First-principles data

We ran HSE06 on r²SCAN geometries on a Ga atom (bonded to 4 O; 3.89 Å from the defect) at an O vacancy (charge 0; the missing O was bonded to 2 In and 1 Ga; nearest metals Ga at 1.6 Å, In at 1.7 Å, In at 2.5 Å, In at 3.5 Å and In at 3.5 Å) in amorphous InGaZnO4 (cooled at 270 K/ps) (remark: such values missed their lab check; a learned potential made the glass; the sign means little, as η is near 1) and found that its quadrupole coupling C_Q of ⁷¹Ga is 18.3 MHz. We ran DFT (r2SCAN) on a Ga atom (bonded to 4 O; 2.94 Å from the defect) at interstitial H (charge -1; as H on metal; nearest metals In at 1.8 Å, Ga at 2.7 Å, In at 2.8 Å, Ga at 2.9 Å and Ga at 3.1 Å) in a-InGaO (In:Ga = 1:1) (remark: such values missed their lab check; a learned potential made the glass; usually not the lowest form at this charge) and found that its quadrupole coupling C_Q of ⁷¹Ga is 25.1 MHz and its field-gradient asymmetry η is 0.55. We ran r²SCAN with semicore states on a Ga atom (bonded to 4 O at 1.81 to 1.89 Å) (the higher in coupling of 2 such) in amorphous In-Ga-Zn oxide (In:Ga:Zn = 1:1:2) (defect-free, quenched sample 2) (remark: such values missed their lab check; a learned potential made the glass) and found that its quadrupole coupling C_Q of ⁷¹Ga is -12.2 MHz. We ran LAK on r²SCAN geometries on a Ga atom (bonded to 4 O; 2.44 Å from the defect) at interstitial H (charge -1; as a hydroxyl; nearest metals Ga at 2.4 Å, Zn at 2.5 Å, Zn at 2.6 Å, Zn at 2.7 Å and Ga at 2.9 Å) in amorphous oxide with a metal composition of In:Ga:Zn = 1:3:6 (remark: such values missed their lab check; a learned potential made the glass; metals trap two of the electrons, and in HSE06 such forms are almost never as stable as charge +1; includes a lasting rearrangement of the glass) and found that its quadrupole coupling C_Q of ⁷¹Ga is 30.7 MHz. We ran DFT (r2SCAN) on a Ga atom (bonded to 5 O; 3.32 Å from the defect) at interstitial H (charge -1; as a hydroxyl; nearest metals Zn at 2.6 Å, Ga at 2.6 Å, Ga at 2.7 Å, In at 3.3 Å and In at 3.3 Å) in amorphous oxide with a metal composition of In:Ga:Zn = 1:3:2 (remark: such values missed their lab check; a learned potential made the glass; metals trap two of the electrons, and in HSE06 such forms are almost never as stable as charge +1) and found that its quadrupole coupling C_Q of ⁷¹Ga is 23.2 MHz and its field-gradient asymmetry η is 0.82. When a Ga atom (bonded to 5 O; 2.49 Å from the defect) at interstitial H (charge +1; as a hydroxyl; nearest metals Ga at 2.3 Å, Ga at 2.4 Å, Ga at 2.5 Å, Ga at 2.7 Å and Ga at 3.1 Å) in amorphous Ga2O3 (a-Ga2O3) is calculated with DFT (r2SCAN) (remark: such values missed their lab check; a learned potential made the glass), the quadrupole coupling C_Q of ⁷¹Ga is 21.7 MHz and the field-gradient asymmetry η is 0.18. When a Ga atom (bonded to 4 O; 2.46 Å from the defect) at an O vacancy holding two H (charge 0; as two H on metals; the missing O was bonded to 1 In and 2 Ga; nearest metals Ga at 2.1 Å, Ga at 2.4 Å, In at 2.5 Å, Ga at 2.9 Å and Ga at 3.3 Å) in amorphous oxide with a metal composition of In:Ga:Zn = 1:4:1 is calculated with HSE06 on r²SCAN geometries (remark: such values missed their lab check; a learned potential made the glass), the quadrupole coupling C_Q of ⁷¹Ga is 27.8 MHz. We ran LAK on r²SCAN geometries on a Ga atom (bonded to 4 O; 2.35 Å from the defect) at interstitial H (charge +1; as a hydroxyl; nearest metals Ga at 2.3 Å, In at 2.4 Å, Ga at 2.5 Å, Ga at 2.8 Å and In at 3.0 Å) in amorphous oxide with a metal composition of In:Ga:Zn = 2:1:1 (remark: such values missed their lab check; a learned potential made the glass) and found that its quadrupole coupling C_Q of ⁷¹Ga is -15.1 MHz. We ran LAK on r²SCAN geometries on a Ga atom (bonded to 4 O; 3.18 Å from the defect) at interstitial H (charge -1; as H on metal; nearest metals Ga at 1.6 Å, Zn at 1.8 Å, Ga at 2.9 Å, Ga at 3.2 Å and Zn at 3.2 Å) in amorphous Ga-Zn oxide (Ga:Zn = 2:1) (remark: such values missed their lab check; a learned potential made the glass; usually not the lowest form at this charge; includes a lasting rearrangement of the glass) and found that its quadrupole coupling C_Q of ⁷¹Ga is 15.6 MHz.